Calculated properties

Ag2HgSiSe4 (101) surface (I-42m, #121)
functional: r2SCAN+rVV10
remark: perhaps lowered by a distortion
surface energy per unit area: 0.38 J m⁻²

Cu2HgGeTe3Se (10-1) surface (Cm, #8)
functional: r2SCAN+rVV10
surface energy per unit area: 0.50 J m⁻²

CoIn8 (20-21) surface (P-62m, #189)
functional: r2SCAN meta-GGA
surface energy per unit area: 0.52 J m⁻²

Li2SnSiS4 (I-42m), (101) surface
functional: r2SCAN+rVV10
remark: perhaps lowered by a distortion
surface energy per unit area: 0.68 J m⁻²

Sr16MnGe15O48 (110) surface (Fm-3m, #225)
functional: r2SCAN meta-GGA
remark: may be polar
surface energy per unit area: 1.46 J m⁻²

Nb7Rh6 (01-12) surface (R-3m, #166)
functional: r2SCAN meta-GGA
surface energy per unit area: 2.44 J m⁻²

Hf14ZrReO32 (10-2) surface (P1, #1)
functional: r2SCAN meta-GGA
surface energy per unit area: 1.55 J m⁻²

TiCoPt (Cmcm), (151) surface
functional: r2SCAN meta-GGA
surface energy per unit area: 2.16 J m⁻²

Hf14ZrNbO32 (P1), (101) surface
functional: r2SCAN meta-GGA
surface energy per unit area: 1.53 J m⁻²

La5Si3O13 (10-11) surface (P6_3/m, #176)
functional: r2SCAN meta-GGA
surface energy per unit area: 0.81 J m⁻²

MgGa2GeN4 (112) surface (I-42m, #121)
functional: r2SCAN meta-GGA
remark: may be polar
surface energy per unit area: 2.61 J m⁻²

BaPbTi2O6 (001) surface (Amm2, #38)
functional: r2SCAN meta-GGA
surface energy per unit area: 0.83 J m⁻²